Simulation summary

| Formula | Symmetry | Case | Theory | Work function [eV] |
|---|---|---|---|---|
| Ca$_{9}$Hg$_{11}$O$_{20}$ | P-1, no. 2 | (1 0 0) face | r2SCAN | 3.1 |
| BaRhSiH | P4/nmm, no. 129 | (0 0 1) face | r2SCAN | 2.7 |